At the HSEsol level, NaAgSnSe2 (space group P4/nmm) shows an enthalpy of formation of -0.59 eV per atom.

According to r²SCAN+U, CaCrF7 (space group Imma) has a mass per unit volume of 2.51 g cm⁻³ and a decomposition energy ΔEd (compound minus competing phases) of 40 meV/atom.

At the PBE level, LaHfTa2N5 (space group Cmcm) shows a mass per unit volume of 11.04 g cm⁻³, a decomposition energy ΔEd (compound minus competing phases) of 11 meV/atom, an atomisation energy per atom of 7.26 eV per atom and a DOS at EF of 0.24 per eV per atom.

According to r2SCAN, NaRe2O7 (space group I4/mmm) has a net spin moment of 0.00 μB/atom.

At the r²SCAN+U level, LaSc2UO6 (space group Pmc21) shows a net spin moment of 0.00 μB/atom.

At the r2SCAN level, Y2Cu4P5 (space group I4/mmm) shows a mass per unit volume of 5.54 g cm⁻³, an atomisation energy per atom of 4.44 eV per atom and a DOS at EF of 0.25 per eV per atom.

According to r²SCAN+U, Mn7O8 (space group P-42m) has a volume per atom of 13.8 Å^3/atom.

At the r2SCAN level, Pd6Si2B (space group P-62m) shows a net spin moment of 0.00 μB/atom.

At the r2SCAN level, CaBeAs2 (space group Imm2) shows a net spin moment of 0.00 μB/atom.

At the r²SCAN+U+V level, Be2Fe(PO4)2 (space group P-3) (element: Fe) shows an average linear-response Hubbard U (r2SCAN) of 6.50 eV and a mean linear-response V (metal–ligand, r2SCAN) of 0.99 eV.

According to r2SCAN, Li3Ru5Si2 (space group R-3m) has a volume per atom of 12.0 Å^3/atom.

At the r²SCAN+rVV10 level, Tl5Se2Cl (space group I4/mcm) shows a mass per unit volume of 8.66 g cm⁻³, a decomposition energy ΔEd (compound minus competing phases) of 5 meV/atom and an atomisation energy per atom of 2.94 eV per atom.